MgZn₆Se₇ (space group R3m) by DFT-r2SCAN => mh* (harmonic average over directions) 0.360 m₀
ordered Sb₂S₀.₅Se₀.₅Te₂ (space group Pm) by BEEF-vdW (remark: doubtful) => mh* (harmonic average over directions) 0.474 m₀
Sc₂Bi₃Sb₃S₁₂ (space group R3) by DFT-PBEsol => mh* (harmonic average over directions) 1.002 m₀, highest Γ-point phonon frequency of the simulation cell 340.5 cm-1, enthalpy of mixing ΔH_mix from the R-3 end members ScBi₃S₆ and ScSb₃S₆ 0.870 meV per atom
MgGa₂SnN₄ (space group Pmm2) by DFT-PBEsol (remark: doubtful) => mh* (harmonic average over directions) 1.210 m₀
ordered Sn₀.₇₅Ge₀.₂₅Se₂ (space group C2) by WC => mh* (harmonic average over directions) 0.341 m₀, enthalpy of mixing ΔH_mix from the I-42d end members GeSe₂ and SnSe₂ 0.337 meV per atom
Cs₂AgRhCl₆ (space group P-3m1) by DFT-PBEsol => mh* (harmonic average over directions) 2.475 m₀, Voigt–Reuss–Hill shear modulus 4.95 GPa, aggregate Young's modulus Y (VRH) 12.78 GPa, elastic tensor component C11 24.95 GPa, elastic tensor component C12 7.60 GPa
TlIn4Br5 (space group Immm) by DFT-r2SCAN (remark: doubtful) => mh* (harmonic average over directions) 0.342 m₀
RbIrSe₂ (space group R-3m) by DFT-PBEsol => mh* (harmonic average over directions) 0.731 m₀, Voigt–Reuss–Hill shear modulus 34.80 GPa, aggregate Young's modulus Y (VRH) 88.07 GPa, elastic tensor component C11 146.4 GPa, elastic tensor component C12 43.38 GPa
Mg₂CdTeO₆ (space group R3) by DFT-PBEsol => mh* (harmonic average over directions) 1.862 m₀, Voigt–Reuss–Hill shear modulus 56.63 GPa, aggregate Young's modulus Y (VRH) 149.1 GPa, elastic tensor component C11 236.3 GPa, elastic tensor component C12 110.3 GPa
LiTaOsPb (space group F-43m) by DFT-PBEsol => mh* (harmonic average over directions) 0.479 m₀, Voigt–Reuss–Hill shear modulus 64.31 GPa, aggregate Young's modulus Y (VRH) 172.0 GPa, elastic tensor component C11 234.6 GPa, elastic tensor component C12 146.7 GPa
Ge₄Sn₂SeTe₅ (space group P3m1) by DFT-PBEsol (remark: doubtful) => mh* (harmonic average over directions) 0.409 m₀
ordered Mg₀.₅Hg₀.₂₅Zn₀.₂₅Se₀.₂₅Te₀.₇₅ (space group Cm) by SOGGA => mh* (harmonic average over directions) 0.177 m₀, enthalpy of mixing ΔH_mix from the Cm end members Mg₃ZnSeTe₃ and Hg₃ZnSeTe₃ 20.76 meV per atom
InBiO₄ (space group Cmmm) by mBJ => mh* (harmonic average over directions) 1.974 m₀
Sn₃ZrSe₈ (space group P-3m1) by DFT-r2SCAN => mh* (harmonic average over directions) 0.319 m₀
ordered KMg₀.₅Zn₀.₅F₃ (space group Fm-3m) by WC (remark: doubtful) => mh* (harmonic average over directions) 4.664 m₀
ordered Cs₂Si₀.₅Ge₀.₅S₃ (space group Cm) by r2SCAN+D3(BJ)-ATM (remark: doubtful) => mh* (harmonic average over directions) 2.184 m₀
SnSi₃GeO₉ (space group C2) by DFT-r2SCAN (remark: doubtful) => mh* (harmonic average over directions) 4.321 m₀
Na₂ScO₆Br (space group R-3) by DFT-r2SCAN => mh* (harmonic average over directions) 3.314 m₀
RbTaOI4 (space group C2) by MVS (remark: doubtful) => mh* (harmonic average over directions) 0.925 m₀
ScLiTe2 (space group R3m) by DFT-PBEsol => mh* (harmonic average over directions) 0.255 m₀, elastic tensor component C11 65.59 GPa, elastic tensor component C12 21.93 GPa, elastic tensor component C13 17.46 GPa, elastic tensor component C33 68.72 GPa
ordered Sr₀.₅Ca₀.₅O₂ (space group C2) by WC => mh* (harmonic average over directions) 1.525 m₀
LaBiInS₄Cl (space group Cm) by mBEEF => mh* (harmonic average over directions) 1.157 m₀
Sn₃Ge₃SeSTe₄ (space group Cm) by AM05 (remark: doubtful: the gap is so narrow that the bands may be inverted) => mh* (harmonic average over directions) 0.143 m₀
BeZnTe₂ (space group Pmc2₁) by DFT-r2SCAN => mh* (harmonic average over directions) 0.353 m₀, relative energy vs. the P-4m2 polymorph -0.56 meV per atom